{"compound": "subsurface interstitial H under the Cu(111) surface", "system": "the most weakly bound atom of an adsorbed layer of 15.8 H atoms/nm² (8 per cell), with the others left on the surface, most stable site 2.15 to 4.3 Å deep", "method": "BEEF-vdW on rescaled rev-vdW-DF2 geometries", "remark": "the same calculation in rev-vdW-DF2 missed its lab check on pure metals", "ΔE vs. H(ads) [eV]": 0.36}
{"compound": "subsurface interstitial H under the Ni-terminated δ-Ni2Si(100) surface", "system": "axes b < a < c, 1.9 H atoms/nm², most stable site 2.15 to 4.3 Å deep", "method": "RPBE on rescaled rev-vdW-DF2 geometries", "remark": "the same calculation in rev-vdW-DF2 missed its lab check on pure metals", "ΔE vs. H(ads) [eV]": 1.13}
{"compound": "subsurface interstitial H under the Si-terminated C54-TiSi2(111) surface", "system": "axes a < b < c, the most weakly bound atom of an adsorbed layer of 10.3 H atoms/nm² (7 per cell), with the others left on the surface, most stable site 2.15 to 4.3 Å deep", "method": "rev-vdW-DF2", "remark": "this method missed its lab check on pure metals; the clean surface is partly reconstructed; the layer reconstructs the surface, and other reconstructions may be lower", "ΔE vs. H(ads) [eV]": 0.59}
{"compound": "H absorbed interstitially just under the Si-terminated IrSi(011) surface", "system": "axes b < a < c, the most weakly bound atom of an adsorbed layer of 10.2 H atoms/nm² (8 per cell), with the others left on the surface, most stable site up to 2.15 Å deep", "method": "RPBE on rescaled rev-vdW-DF2 geometries", "remark": "the same calculation in rev-vdW-DF2 missed its lab check on pure metals", "ΔE vs. H(ads) [eV]": 1.34}
{"compound": "subsurface interstitial H under the Si-terminated CoSi2(111) surface", "system": "the most weakly bound atom of an adsorbed layer of 10.1 H atoms/nm² (5 per cell), with the others left on the surface, most stable site up to 2.58 Å deep", "method": "BEEF-vdW on rescaled rev-vdW-DF2 geometries", "remark": "the same calculation in rev-vdW-DF2 missed its lab check on pure metals; the thin clean slab is slightly more stable with its upper planes slid", "ΔE vs. H(ads) [eV]": 1.38}
{"compound": "interstitial H in the Ru(0001) subsurface", "system": "9 H* per cell, areal density 15.7 nm⁻², weakest-binding one moved to its minimum-energy site in the first 2.15 Å under the surface, other H* staying adsorbed", "method": "rev-vdW-DF2", "remark": "this method missed its lab check on pure metals", "ΔE vs. H(ads) [eV]": 0.89}
{"compound": "interstitial hydrogen in the subsurface region of stepped Mo(321)", "system": "hydrogen overlayer of 10.8 atoms/nm² (6 per cell), most loosely bound atom at its most stable interstitial site 2.15–4.3 Å deep, others left adsorbed", "method": "BEEF-vdW on rescaled rev-vdW-DF2 geometries", "remark": "the same calculation in rev-vdW-DF2 missed its lab check on pure metals", "ΔE vs. H(ads) [eV]": 1.25}
{"compound": "H absorbed interstitially just beneath the IrAl(110) surface with Al/Ir termination", "system": "hydrogen overlayer of 9.8 atoms/nm² (5 per cell), most loosely bound atom at its most stable interstitial site 2.15–4.3 Å deep, others left adsorbed", "method": "BEEF-vdW on rescaled rev-vdW-DF2 geometries", "remark": "the same calculation in rev-vdW-DF2 missed its lab check on pure metals", "ΔE vs. H(ads) [eV]": 1.76}
{"compound": "H absorbed interstitially just under the Al-terminated RuAl(100) surface", "system": "7 H* per cell, areal density 9.8 nm⁻², weakest-binding one moved to its minimum-energy site in the first 2.15 Å under the surface, other H* staying adsorbed", "method": "RPBE on rescaled rev-vdW-DF2 geometries", "remark": "the same calculation in rev-vdW-DF2 missed its lab check on pure metals", "ΔE vs. H(ads) [eV]": 0.82}
{"compound": "interstitial H in the Rh(111) subsurface", "system": "hydrogen overlayer of 10.6 atoms/nm² (6 per cell), most loosely bound atom at its most stable interstitial site 2.15–4.3 Å deep, others left adsorbed", "method": "BEEF-vdW on rescaled rev-vdW-DF2 geometries", "remark": "the same calculation in rev-vdW-DF2 missed its lab check on pure metals", "ΔE vs. H(ads) [eV]": 0.72}
{"compound": "interstitial H in the Ir(100) subsurface", "system": "1.7 H/nm², most stable site at depth ≤ 2.15 Å", "method": "RPBE on rescaled rev-vdW-DF2 geometries", "remark": "the same calculation in rev-vdW-DF2 missed its lab check on pure metals; the real surface reconstructs, unlike this one; reference state: not fully relaxed", "ΔE vs. H(ads) [eV]": 1.68}
{"compound": "H absorbed interstitially just beneath the Al3Sc(111) surface with Al/Sc termination", "system": "hydrogen overlayer of 10.3 atoms/nm² (9 per cell), most loosely bound atom at its most stable interstitial site 2.15–4.3 Å deep, others left adsorbed", "method": "rev-vdW-DF2", "remark": "this method missed its lab check on pure metals", "ΔE vs. H(ads) [eV]": 0.67}
{"compound": "H absorbed interstitially just under the Al-terminated Al3Ta(110) surface", "system": "hydrogen overlayer of 10.0 atoms/nm² (7 per cell), most loosely bound atom at its most stable interstitial site 2.15–5 Å deep, others left adsorbed", "method": "r²SCAN+rVV10 on rescaled rev-vdW-DF2 geometries", "remark": "the same calculation in rev-vdW-DF2 missed its lab check on pure metals", "ΔE vs. H(ads) [eV]": 0.81}
{"compound": "H absorbed interstitially just beneath the RhAl(110) surface with Al/Rh termination", "system": "hydrogen overlayer of 10.6 atoms/nm² (8 per cell), most loosely bound atom at its most stable interstitial site 2.15–4.3 Å deep, others left adsorbed", "method": "rev-vdW-DF2", "remark": "this method missed its lab check on pure metals", "ΔE vs. H(ads) [eV]": 1.36}
{"compound": "H absorbed interstitially just beneath the NiSi(111) surface with Ni/Si termination", "system": "axes b < a < c, the most weakly bound atom of an adsorbed layer of 10.4 H atoms/nm² (8 per cell), with the others left on the surface, most stable site up to 2.15 Å deep", "method": "rev-vdW-DF2", "remark": "this method missed its lab check on pure metals; reference state: metastable, as a structure with two adatoms bonded lies lower", "ΔE vs. H(ads) [eV]": 0.52}
{"compound": "H absorbed interstitially just beneath the NiAl(110) surface with Al/Ni termination", "system": "hydrogen overlayer of 10.0 atoms/nm² (7 per cell), most loosely bound atom at its most stable interstitial site 2.15–4.3 Å deep, others left adsorbed", "method": "rev-vdW-DF2", "remark": "this method missed its lab check on pure metals", "ΔE vs. H(ads) [eV]": 0.62}